DFT results

r2SCAN predicts that CsCl-type LaCd [Pm-3m] has a colour CIELAB (L*) of 82, a colour CIELAB (a*) of -7, a colour CIELAB (b*) of 6 and a colour CIELAB (C*) of 9.